Computed values

1. triclinic C4H6O2S2 (space group P-1): r²SCAN+D3(BJ) calculated smallest direct gap 2.807 eV
2. monoclinic Hg2CdS3 (space group Cc): r²SCAN CBM effective mass 0.04 m_0